HfCaLi2Se4 (space group P2/m) by DFT-r2SCAN → electron effective mass for density of states calculations 0.95 mₑ, effective density of states at the conduction band edge at room temperature 2.3e+19 cm⁻³, gap to the next-higher conduction band 1.49 eV, valence-band hole effective mass 0.67 mₑ, density of states effective mass of holes 1.5 mₑ, valence band effective density of states Nv at room temperature 4.8e+19 cm⁻³
Pb3TlBr7 (space group C2/m) by r2SCAN+rVV10 → electron effective mass for density of states calculations 1.1 mₑ, effective density of states at the conduction band edge at room temperature 2.9e+19 cm⁻³, gap to the next-higher conduction band 0.32 eV, valence-band hole effective mass 1.2 mₑ, density of states effective mass of holes 3.4 mₑ, valence band effective density of states Nv at room temperature 1.6e+20 cm⁻³
SnMn2ZnO6 (space group R3) by r2SCAN+U → electron effective mass for density of states calculations 2.6 mₑ, effective density of states at the conduction band edge at room temperature 1.1e+20 cm⁻³, energy offset of the next same-spin conduction band 0.37 eV, energy separation to the opposite-spin conduction band minimum 1.26 eV, valence-band hole effective mass 1.4 mₑ, density of states effective mass of holes 2.3 mₑ
potassium plumbite (space group P-1) by DFT-r2SCAN → electron effective mass for density of states calculations 0.92 mₑ, effective density of states at the conduction band edge at room temperature 2.2e+19 cm⁻³, gap to the next-higher conduction band 0.55 eV, valence-band hole effective mass 3.8 mₑ, density of states effective mass of holes 5.0 mₑ, valence band effective density of states Nv at room temperature 2.8e+20 cm⁻³
PdZn2K3F9 (space group P-3m1) by DFT-r2SCAN → electron effective mass for density of states calculations 3.4 mₑ, effective density of states at the conduction band edge at room temperature 1.6e+20 cm⁻³, energy offset of the next same-spin conduction band 0.14 eV, valence-band hole effective mass 3.2 mₑ, density of states effective mass of holes 7.8 mₑ, valence band effective density of states Nv at room temperature 5.5e+20 cm⁻³
sulfur (space group C2) by r2SCAN+rVV10 → electron effective mass for density of states calculations 2.9 mₑ, effective density of states at the conduction band edge at room temperature 1.2e+20 cm⁻³, gap to the next-higher conduction band 0.00 eV, valence-band hole effective mass 1.7 mₑ, density of states effective mass of holes 3.6 mₑ, valence band effective density of states Nv at room temperature 1.7e+20 cm⁻³
Ra4TeSe3 (space group Pmmm) by r2SCAN+rVV10 → electron effective mass for density of states calculations 0.90 mₑ, effective density of states at the conduction band edge at room temperature 2.1e+19 cm⁻³, gap to the next-higher conduction band 0.00 eV, valence-band hole effective mass 0.82 mₑ, density of states effective mass of holes 2.8 mₑ, valence band effective density of states Nv at room temperature 1.2e+20 cm⁻³
RbNaSn2As2 (space group P3m1) by r2SCAN+rVV10 → electron effective mass for density of states calculations 0.51 mₑ, effective density of states at the conduction band edge at room temperature 9.2e+18 cm⁻³, gap to the next-higher conduction band 0.68 eV, valence-band hole effective mass 0.36 mₑ, density of states effective mass of holes 1.2 mₑ, valence band effective density of states Nv at room temperature 3.3e+19 cm⁻³
Ta4Ca5O15 (space group P-3m1) by DFT-r2SCAN → electron effective mass for density of states calculations 1.7 mₑ, effective density of states at the conduction band edge at room temperature 5.5e+19 cm⁻³, gap to the next-higher conduction band 0.00 eV, valence-band hole effective mass 2.3 mₑ, density of states effective mass of holes 2.0 mₑ, valence band effective density of states Nv at room temperature 7.2e+19 cm⁻³
AlHg2CsSe4 (space group I222) by r2SCAN+rVV10 → electron effective mass for density of states calculations 0.28 mₑ, effective density of states at the conduction band edge at room temperature 3.7e+18 cm⁻³, gap to the next-higher conduction band 2.35 eV, valence-band hole effective mass 2.2 mₑ, density of states effective mass of holes 2.2 mₑ, valence band effective density of states Nv at room temperature 8e+19 cm⁻³
C16H28N10O10Zn (space group P-1) by r2SCAN+rVV10 → electron effective mass for density of states calculations 12 mₑ, effective density of states at the conduction band edge at room temperature 1.1e+21 cm⁻³, gap to the next-higher conduction band 0.05 eV, valence-band hole effective mass 5.9 mₑ, density of states effective mass of holes 9.8 mₑ, valence band effective density of states Nv at room temperature 7.7e+20 cm⁻³
InSc2CuS4 (space group Cmcm) by DFT-r2SCAN → electron effective mass for density of states calculations 0.81 mₑ, effective density of states at the conduction band edge at room temperature 1.8e+19 cm⁻³, gap to the next-higher conduction band 0.08 eV, valence-band hole effective mass 0.51 mₑ, density of states effective mass of holes 0.54 mₑ, valence band effective density of states Nv at room temperature 9.9e+18 cm⁻³
ZnAgRbTe2 (space group Cmme) by r2SCAN+rVV10 → electron effective mass for density of states calculations 1.5 mₑ, effective density of states at the conduction band edge at room temperature 4.7e+19 cm⁻³, gap to the next-higher conduction band 0.69 eV, valence-band hole effective mass 0.73 mₑ, density of states effective mass of holes 1.3 mₑ, valence band effective density of states Nv at room temperature 3.8e+19 cm⁻³
V2BaTeO8 (space group P2_1/c) by DFT-r2SCAN → electron effective mass for density of states calculations 20 mₑ, effective density of states at the conduction band edge at room temperature 2.2e+21 cm⁻³, gap to the next-higher conduction band 0.00 eV, valence-band hole effective mass 1.5 mₑ, density of states effective mass of holes 1.4 mₑ, valence band effective density of states Nv at room temperature 4.4e+19 cm⁻³
RuSbAs (space group Pmn2_1) by DFT-r2SCAN → electron effective mass for density of states calculations 1.5 mₑ, effective density of states at the conduction band edge at room temperature 4.5e+19 cm⁻³, gap to the next-higher conduction band 0.45 eV, valence-band hole effective mass 0.64 mₑ, density of states effective mass of holes 2.0 mₑ, valence band effective density of states Nv at room temperature 7.3e+19 cm⁻³
C12H12CoN10O10S2 (space group P-1) by r2SCAN+rVV10 → electron effective mass for density of states calculations 6.5 mₑ, effective density of states at the conduction band edge at room temperature 4.1e+20 cm⁻³, energy offset of the next same-spin conduction band 0.78 eV, energy separation to the opposite-spin conduction band minimum 1.03 eV, density of states effective mass of holes 10 mₑ, valence band effective density of states Nv at room temperature 8.1e+20 cm⁻³